According to HISS, the (1 0 0) facet of ScZrTe in #129 (12.2 Å thick film) has an electron work function of 3.38 eV. According to LDA, the (0001) facet of NbCo<sub>2</sub>Ni in #166 (18.5 Å thick film) has a density of electronic states g(E) within roughly 0.2 eV on either side of the Fermi level of 1.005 states/eV per atom, a spin polarisation in the vicinity of the Fermi level of -27.29 % and a maximum local spin moment of 0.686 μ_B. At the r2SCAN level, a slab cut parallel to the (001) plane of CoNi (~8 Å slab cut parallel to {10-11} of the hexagonal parent structure, with Ir occupying the outermost Co sites) shows an electron work function of 5.31 eV. According to TASK, antimony on the selenium site (next to 1 Si and 1 Sn) in SnGe<sub>2</sub>SiSe<sub>8</sub> in #3 (1/16 substitution) has a cell spin magnetic moment of 1 μ_B and a maximum local spin moment of 0.382 μ_B. According to SevenNet-0 (machine-learned potential), neutral sulfur on the selenium site (next to 4 Zn) in Cd<sub>2</sub>Zn<sub>3</sub>S<sub>2</sub>Se<sub>3</sub> in #44 (30-atom cell, chemical potentials of the pure elements) has an E<sub>f</sub> of -0.11 eV. At the HSE06 level, AgCd<sub>2</sub>GaSe<sub>4</sub> in #8 shows an E<sub>form</sub> of -0.62 eV per atom. According to PBEsol, N substituting for C (next to 3 Ta and 3 Ti) in TaTi2C3 in P-3m1 (1 in 12) has a density of electronic states g(E) within roughly 0.4 eV on either side of the Fermi level of 0.267 states/eV per atom. According to HSE06, the (10-10) surface of Rh2Au3Zn4 in P-3m1 (3.7 Å film) (remark: doubtful: it includes the strain energy of another functional's geometry) has a γ<sub>surf</sub> of 1.32 J m⁻². According to r²SCAN-L, the (1 0 0) facet of AuAg<sub>4</sub>In in #12 (17.3 Å thick film) has a computed bandgap energy of 0.00 eV. At the N12 level, V<sub>5</sub>B<sub>2</sub>P in #140 shows a density of electronic states g(E) within roughly 0.4 eV on either side of the Fermi level of 0.407 states/eV per atom. According to r²SCAN+rVV10, neutral gallium on the scandium site in ScNi<sub>4</sub>Ga in #65 (36 atoms per supercell) has a density of electronic states g(E) within roughly 0.4 eV on either side of the Fermi level of 0.667 states/eV per atom. According to r2SCAN, a neutral vacancy on the aluminum sublattice (site 1 of 3) in Al<sub>6</sub>PAs<sub>5</sub> in #5 (48 atoms per supercell) has a cell spin magnetic moment of 3 μ_B and a maximum local spin moment of 0.374 μ_B. At the r2SCAN level, Ba<sub>2</sub>MgAu<sub>4</sub>Ge<sub>3</sub> in #21 shows a density of electronic states g(E) within roughly 0.4 eV on either side of the Fermi level of 0.415 states/eV per atom. According to PBEsol, Hf<sub>4</sub>C<sub>2</sub>SbTe in #187 has a density of electronic states g(E) within roughly 0.4 eV on either side of the Fermi level of 0.329 states/eV per atom. At the r²SCAN+rVV10 level, a neutral Si vacancy (site 5 of 7) in GeSi13 in Imm2 (70-atom cell, Ge-rich) shows an E<sub>f</sub> of 3.74 eV. According to LDA, Cl substituting for Te in stannite Cu2CdSiTe4 in I-42m (1 in 16) (remark: doubtful) has a cell spin magnetic moment of 0.000 μ_B and a maximum local spin moment of 0.000 μ_B. At the rMS-RPBEl level, the (1 1 0) facet of FeRh<sub>2</sub>In in #225 (8.7 Å thick film) shows a total magnetic moment per atom of 1.10 μB per atom. According to vdW-DF3-opt1, the (1 1 1) facet of Ni<sub>6</sub>BSn<sub>2</sub> in #225 (17.4 Å thick film) has an electron work function of 4.96 eV. In experiments on undoped CuAlSe2 (I-42d), the band gap is 2.7 eV. At the HSE06 level, Sn substituting for Cu in chalcopyrite CuAlSe2 in I-42d (1 in 10) shows a computed largest energy gap near the Fermi level of 1.927 eV and a computed ε(lowest unoccupied) − ε(highest occupied) of 0.000 eV. According to HSE03, a neutral vacancy on the scandium sublattice in Ba<sub>3</sub>Sc<sub>2</sub>TaO<sub>9</sub> in #164 (30 atoms per supercell) has a density of electronic states g(E) within roughly 0.4 eV on either side of the Fermi level of 0.668 states/eV per atom. At the r2SCAN level, a neutral O interstitial in BaSrGeO4 in P21/m (28-atom cell) shows a computed largest energy gap near the Fermi level of 4.071 eV and a computed ε(lowest unoccupied) − ε(highest occupied) of 4.071 eV. At the r²SCAN+rVV10 level, zinc on the copper site in HfCuAl<sub>5</sub> in #123 (1/4 substitution) shows a substitution energy E<sub>sub</sub> of 1.13 eV. According to r2SCAN, neutral interstitial nickel in Rh<sub>2</sub>NiAl<sub>4</sub> in #166 (28 atoms per supercell) has a density of electronic states g(E) within roughly 0.4 eV on either side of the Fermi level of 0.311 states/eV per atom. According to r2SCAN, Ti5MoCo4 in P4/mmm has a length of lattice vector a of 3.029 Å and a lattice parameter c of 14.66 Å. According to rev-vdW-DF2, the (0 1 0) facet of SnZnGe<sub>2</sub>O<sub>6</sub> in #15 (10.2 Å thick film) has an ionization potential (IP) of 6.38 eV. According to HSE12s, chromium on the titanium site (15-fold site) in pentatitanium trisilicide in #193 (1/20 substitution) (remark: doubtful) has a cell spin magnetic moment of 2.643 μ_B. According to AM05, the (100) surface of CsKPdH4 in I-4m2 (15.2 Å film) has a conduction band minimum below the vacuum level of 1.50 eV. According to r2SCAN, iron on the zinc site (next to 3 Se and 1 Te) in Zn<sub>3</sub>Se<sub>2</sub>Te in #21 (1/12 substitution) has a cell spin magnetic moment of 4 μ_B and a maximum local spin moment of 3.430 μ_B. At the LDA level, platinum on the cobalt site in ZrCo<sub>4</sub>Au in #216 (1/16 substitution) shows a density of electronic states g(E) within roughly 0.4 eV on either side of the Fermi level of 1.334 states/eV per atom, a spin polarisation in the vicinity of the Fermi level of -61.29 %, a cell spin magnetic moment of 17.42 μ_B and a maximum local spin moment of 1.262 μ_B. According to HSE06+D3(BJ), W<sub>3</sub>S<sub>4</sub>Te<sub>2</sub> in #8 (remark: doubtful: it includes the strain energy of another functional's geometry) has an E<sub>form</sub> of -0.66 eV per atom. At the r2SCAN level, P substituting for O (3-fold site) in Bi12SnO20 in I23 (1 in 20) shows a substitution energy E<sub>sub</sub> of 4.46 eV. At the PBEsol level, the (1 0 0) facet of CeTiGe in #139 (8.0 Å thick film) shows a density of electronic states g(E) within roughly 0.2 eV on either side of the Fermi level of 2.949 states/eV per atom, a spin polarisation in the vicinity of the Fermi level of 50.00 % and a maximum local spin moment of 1.016 μ_B.